First-principles data

GeTaTi (P-62m)
functional: PBEsol
bulk modulus B0: 182 GPa

ordered Hf0.5Ti0.5Nb3 (Cmmm)
functional: MACE-MPA-0 (machine-learned potential)
bulk modulus B0: 134 GPa

Pt2IrZn (Cmmm)
functional: HSE06
bulk modulus B0: 262 GPa

Ag3Co2Ti3 (P-62m)
functional: EAM (force field)
bulk modulus B0: 119 GPa

Al2Co3V (P4/mmm)
functional: SevenNet-0 (machine-learned potential)
bulk modulus B0: 193 GPa

Cu2MgS4Sb (I-42m)
functional: PBEsol
bulk modulus B0: 69 GPa

Al3CuTi2 (Cmmm)
functional: HSE06
bulk modulus B0: 120 GPa

Ti2ZnZr3 (P4/mmm)
functional: PBEsol
bulk modulus B0: 104 GPa

CuNiRhZr (Pmmm)
functional: MACE-MPA-0 (machine-learned potential)
bulk modulus B0: 182 GPa

NaCl-type BaO
functional: AFQMC
bulk modulus B0: 80 GPa
lab value: bulk modulus 70.7 GPa (298 K, adiabatic)

ordered InTe0.25S0.75 (Pm)
functional: PET-MAD-S 1.6 (machine-learned potential)
bulk modulus B0: 27 GPa

Br3Cl3Cs2Pb2 (Cm)
functional: PBEsol
bulk modulus B0: 18 GPa

Ga4AlBAs6 (P3m1)
functional: PET-MAD-S 1.6 (machine-learned potential)
bulk modulus B0: 71 GPa

Al3Ge2PdZr3 (P-62m)
functional: PBEsol
bulk modulus B0: 133 GPa

Sc2HfLi (P4/mmm)
functional: HSE06
bulk modulus B0: 41 GPa

N2OSnTi4 (P-6m2)
functional: PET-OMat-S (machine-learned potential)
bulk modulus B0: 178 GPa

Pb3S2Br2 (C2/m)
functional: PBEsol
bulk modulus B0: 17 GPa

In7Pb2 (P-31m)
functional: PBEsol
bulk modulus B0: 46 GPa

half-Heusler LaPtBi (F-43m)
functional: r²SCAN
bulk modulus B0: 85 GPa

BiLiRuZr (F-43m)
functional: PET-OMAD-S (machine-learned potential)
bulk modulus B0: 121 GPa

LaO6PtSb (P312)
functional: MACE-MPA-0 (machine-learned potential)
bulk modulus B0: 127 GPa

AuNa3Te2 (R-3c)
functional: WC
bulk modulus B0: 21 GPa

Al2BiO8Sb (Immm)
functional: PBEsol
bulk modulus B0: 196 GPa

PtCd2 (Cmcm)
functional: PBEsol
bulk modulus B0: 127 GPa